Within r²SCAN, a (131)-oriented Mn3Co surface [Cmcm] is found to have a γ_surf of 2.20 J/m².
Within r²SCAN, a (10-12)-oriented SrPt2B surface [P6_222] is found to have an electron work function of 3.40 eV.
Within r²SCAN, a (10-10)-oriented Rb2LiMnH6 surface [P-3m1] is found to have an ionization potential of 1.68 eV.
TbPt3Zn2 [P6_3/mmc] was studied in ab initio molecular dynamics (r2SCAN, at a learned potential's melting point), where its AIMD crystal volume at the calculated melting temperature equals 17.71 Å³ per atom.
antiperovskite Li3SeF was studied in AFQMC on cohesion (with the RPA's size correction), where its auxiliary-field QMC cohesive energy E_coh equals 3.766 eV/atom and its ratio of the correlation contribution to the total cohesive energy equals 29 %.
Within PBEsol+DMFT at 600 K with a fixed double counting, paramagnetic, Mn2Co4GaGe [R-3m] is found to have a gap in the paramagnetic DMFT spectral function of 0.0 eV, a largest instantaneous local magnetic moment along one axis from DMFT of 3.56 Bohr magnetons and a largest screened local moment along one axis from paramagnetic DMFT of 3.37 Bohr magnetons.
La3Co2Sn7 [Cmmm] was studied in r²SCAN, where its formation energy from the elements equals -0.55 eV/atom.
Interstitial O in Zr2CuGeSi3 [Cmcm] was studied in r²SCAN (remark: in a cell of 28 atoms), where its binding energy E_b of one inserted O atom equals 2.18 eV and its volume change on inserting one O atom equals 10.5 Å³.
Na2OsO4 [P-62m] was studied in DD-RSH-CAM with spin-orbit coupling, where its calculated band gap E_g equals 2.93 eV.
a (111)-oriented LaAsTe surface [Pnma] was studied in r²SCAN, where its ionization potential equals 4.17 eV.
Within r2SCAN+U, CaFeO(AsO4) [P-1] is found to have a shear modulus of 52 GPa and an elastic modulus of 134 GPa.
TaCuAl [Amm2] was studied in the RPA on formation and cohesion (on r2SCAN's orbitals), where its cohesive energy in the random-phase approximation equals 5.09 eV/atom and its ACFDT-RPA formation energy equals -0.241 eV/atom.
NaNbO2 [P63/mmc] was studied in r²SCAN, where its formation energy from the elements equals -2.47 eV/atom.
Within DD-r2SCANH, CaIrO3-type Al2O3 [Cmcm] is found to have a difference between the lowest direct and fundamental band gaps (E_dir − E_g) in DD-r2SCANH of 0.00 eV.
Within r2SCAN+rVV10, BaCa2P2 [P-3m1] is found to have a crystallographic density D_x of 3.04 g cm⁻³, an E_compound − E_competing phases of -37 meV atom⁻¹ and a cohesive energy of 4.11 eV/atom.
The (100) surface of Rh4InAs3 [Imm2] was studied in r²SCAN, where its electron work function equals 4.77 eV.
FePt2 [I4_1/amd] was studied in r²SCAN, where its net magnetization equals 1.34 μB/atom.
Zn3In2Te6 [R3] was studied in r²SCAN, where its formation energy from the elements equals -0.51 eV/atom.
rhombohedral AlF3 was studied in diffusion Monte Carlo on cohesion (with LDA's fixed nodes, against r2SCAN), where its diffusion Monte Carlo correction to the cohesive energy equals 0.04 eV/atom.
Within PBEsol+DMFT at 600 K with a fixed double counting, Fe2Co2Ge [R-3m] is found to have a percentage of magnetic-ion-derived states at the poorer edge of the DMFT gap E_g, reported as 0 if E_g is zero or set by a wide band of 0.00 %.
a (011)-oriented NaPd5Si2 surface [Immm] was studied in r²SCAN, where its electron work function equals 3.35 eV.
Within DD-r2SCANH with spin-orbit coupling, Sr2GaSbS5 [Pnma] is found to have a difference between the lowest direct and fundamental band gaps (E_dir − E_g) in DD-r2SCANH of 0.01 eV.
Within r2SCAN+U, Pr2NiRhO6 [P2_1/c] (remark: 4f moments left out) is found to have a maximum magnetic moment on an individual atom of 1.65 Bohr magnetons, a magnetisation μ_0M of 0.00 T and an energy advantage of parallel spin alignment over the best alternative arrangement of -6 meV per magnetic atom.
Ba4SnS5 [R-3m] was studied in r2SCAN+rVV10, where its formation energy from the elements equals -2.02 eV/atom.
Within r²SCAN, BaCu5As3 [Cmcm] is found to have a formation energy from the elements of -0.36 eV/atom.
Fe9O10 [P-1] was studied in r2SCANh, where its E_g (r2SCANh) equals 0.99 eV and its r²SCANh direct–fundamental gap difference equals 0.30 eV.
TiVTc2 [Fm-3m] (double counting: fixed, bands: r2scan, kelvin: 600) was studied in r2SCAN+DMFT at 600 K with a fixed double counting, paramagnetic, where its gap in the paramagnetic DMFT spectral function equals 0.0 eV, its ratio of the DMFT effective mass to the band mass equals 1.11, its γ_DMFT per f.u. equals 8.4 mJ/(mol K²), its local magnetic moment at long times in dynamical mean-field theory equals 0.09 Bohr magnetons and its DMFT local moment μ_loc (instantaneous) equals 1.767 Bohr magnetons.
Within HSE, CuGaSnS4 [Imma] is found to have a calculated smallest valence-to-conduction band separation at the same k-point of 1.62 eV.
monoclinic Cu2GeS3 was studied in derived from the RPA on formation and cohesion (on r2SCAN's orbitals), where its ΔE_f per S atom (RPA) equals -0.83 eV.
Within GGA-PBEsol, a (310)-oriented SrIr4B4 surface [P4_2/n] is found to have an electron work function of 4.48 eV.
Within PBEsol+DMFT at 600 K with a fixed double counting, paramagnetic, LaNi5P3 [Cmcm] is found to have a gap in the paramagnetic DMFT spectral function of 0.0 eV, a ratio of the DMFT effective mass to the band mass of 1.27, a γ_DMFT per f.u. of 19.3 mJ/(mol K²), a largest instantaneous local magnetic moment along one axis from DMFT of 1.00 Bohr magnetons and a largest screened local moment along one axis from paramagnetic DMFT of 0.10 Bohr magnetons.
Within r²SCAN, Th2Cu2Pb [P4/mbm] is found to have a formation energy from the elements of -0.28 eV/atom.